lanthanum copper arsenide (LaCuAs) (Cmcm) was studied in DFT-PBEsol, where its density of states within about 0.4 eV of the Fermi level equals 0.621 states/eV per atom.

Within DFT-PBEsol, Fe6Co3Pt2Ni (P4mm) is found to have a density of states within about 0.4 eV of the Fermi level of 0.918 states/eV per atom, a spin polarisation near the Fermi level of -51.70 % and a largest spin moment on one atom of 2.881 μB.

Ti4NiAl7 intermetallic (Immm) was studied in DFT-r2SCAN, where its density of states within about 0.4 eV of the Fermi level equals 0.510 states/eV per atom.

Li_Au (next to 12 Au) in NiAu3 intermetallic (P4/mmm) (1 in 24) was studied in r2SCAN+SOC, where its density of states within about 0.4 eV of the Fermi level equals 0.823 states/eV per atom.

Within DFT-HSE06, Rh_Zn^{×} (site 3 of 3) in ZrRh3Zn2 intermetallic (P-3m1) (36-atom cell) is found to have a density of states within about 0.4 eV of the Fermi level of 0.361 states/eV per atom.

Within DFT-PBEsol, Cd2Si (Fm-3m) is found to have a density of states within about 0.4 eV of the Fermi level of 0.252 states/eV per atom.

A neutral Zr vacancy in ZrCuSn (P63mc) (36-atom cell) was studied in DFT (LDA), where its density of states within about 0.4 eV of the Fermi level equals 0.406 states/eV per atom.

NbTi2SiC4 (Pm) was studied in DFT-HSE06 (remark: doubtful: the cells may differ in a second way, such as a distortion that only some of them made, so their differences needn't come from the stated change), where its density of states within about 0.4 eV of the Fermi level equals 0.233 states/eV per atom.

Within DFT (LDA), niobium oxide (Nb4O5) (P4_2/nmc) is found to have a density of states within about 0.4 eV of the Fermi level of 0.308 states/eV per atom.

Within DFT-r2SCAN, Ni substituting for Cu (4-fold site) in SrCu7O12 (Im-3) (1 in 14) is found to have a density of states within about 0.4 eV of the Fermi level of 0.427 states/eV per atom, a spin polarisation near the Fermi level of -2.66 %, a net spin moment of the cell of 0.995 μB and a largest spin moment on one atom of 0.909 μB.

Within DFT-r2SCAN, V_Au^{×} (site 3 of 5) in PtAu15 intermetallic (P-6m2) (32-atom cell) is found to have a density of states within about 0.4 eV of the Fermi level of 0.310 states/eV per atom.

Within DFT-HSE06, Ir_Ru in RuNi3Al4 intermetallic (Cmmm) (1 in 4) is found to have a density of states within about 0.4 eV of the Fermi level of 0.286 states/eV per atom.

Within vdW-DF3-opt1, ruthenium boride (Ru2B3) (P6_3/mmc) is found to have a density of states within about 0.4 eV of the Fermi level of 0.211 states/eV per atom.

Within DFT (LDA), Ge substituting for C in Ti2C (I41/amd) (1 in 8) is found to have a density of states within about 0.4 eV of the Fermi level of 0.646 states/eV per atom.

A neutral Sn interstitial in SnSi4CGe4 (I-4m2) (50-atom cell) was studied in vdW-DF2, where its density of states within about 0.4 eV of the Fermi level equals 0.220 states/eV per atom.

niobium monoxide (NbO) (Pm-3m) was studied in GAM, where its density of states within about 0.4 eV of the Fermi level equals 0.406 states/eV per atom.

Within rVV10, W_Mo in vanadium molybdenum selenide (V2MoSe6) (P-1) (1 in 4) is found to have a density of states within about 0.4 eV of the Fermi level of 0.487 states/eV per atom.

Mg7In intermetallic (C2/m) was studied in TASK, where its density of states within about 0.4 eV of the Fermi level equals 0.343 states/eV per atom.

Within r2SCAN+SOC, Au_Cu in PtCuZn3 intermetallic (C2/c) (1 in 6) is found to have a density of states within about 0.4 eV of the Fermi level of 0.276 states/eV per atom.

Within HSEsol, Ti_Pd^{×} (5-fold site) in strontium titanium palladium arsenide (Sr2TiPd3As4) (P-4m2) (40-atom cell) is found to have a density of states within about 0.4 eV of the Fermi level of 0.372 states/eV per atom.

Within DFT-PBEsol, Mn4IrPt3Sn4 (P-43m) is found to have a density of states within about 0.4 eV of the Fermi level of 0.678 states/eV per atom, a spin polarisation near the Fermi level of -17.99 %, a shear modulus (Hill average) of 29.75 GPa, a Young's modulus (Hill average) of 82.66 GPa, a highest zone-centre vibration of the computed cell of 204.0 cm⁻¹ and a largest spin moment on one atom of 3.620 μB.

Within DFT-PBEsol, N_i^{×} in scandium hafnium nitride (ScHf5N5) (P-1) (33-atom cell) is found to have a density of states within about 0.4 eV of the Fermi level of 0.295 states/eV per atom.

Within DFT-PBEsol, Si_Ga in CaAg3Ga2 intermetallic (P6/mmm) (1 in 12) is found to have a density of states within about 0.4 eV of the Fermi level of 0.397 states/eV per atom.

Bi_Sb (next to 2 Sb and 4 Sn) in tin antimonide (SnSb3) (Pmm2) (1 in 24) was studied in DFT-HSE06 (remark: doubtful: the cells may differ in a second way, such as a distortion that only some of them made, so their differences needn't come from the stated change), where its density of states within about 0.4 eV of the Fermi level equals 0.401 states/eV per atom.

Within SCAN+rVV10, Ru_Rh^{×} in RuRh2Pt6 intermetallic (C2/m) (36-atom cell) is found to have a density of states within about 0.4 eV of the Fermi level of 1.358 states/eV per atom.

TaNb14Sb (P4/mmm) was studied in DFT-r2SCAN, where its density of states within about 0.4 eV of the Fermi level equals 1.104 states/eV per atom.

CaPt4Ga6 intermetallic (P-6m2) was studied in DFT-r2SCAN, where its density of states within about 0.4 eV of the Fermi level equals 0.354 states/eV per atom.

Within r2SCAN+SOC, Rh_Pd^{×} in RhPdCu6 intermetallic (P4/mmm) (32-atom cell) is found to have a density of states within about 0.4 eV of the Fermi level of 0.692 states/eV per atom.

Within DFT-HSE06, ordered Ta0.25Nb0.75Co (Pm) is found to have a density of states within about 0.4 eV of the Fermi level of 0.405 states/eV per atom.

Within DFT-PBEsol, Cd_Cu (site 1 of 2) in Cu3AsS3Se (Cm) (1 in 12) is found to have a density of states within about 0.4 eV of the Fermi level of 0.319 states/eV per atom.

Within HISS, a neutral Y-on-Al antisite in Y2Ga3Al3 (R-3m) (32-atom cell) is found to have a density of states within about 0.4 eV of the Fermi level of 0.297 states/eV per atom.

P substituting for As in HfZrAs2S2 (C2) (1 in 10) was studied in r2SCAN+SOC, where its density of states within about 0.4 eV of the Fermi level equals 0.161 states/eV per atom.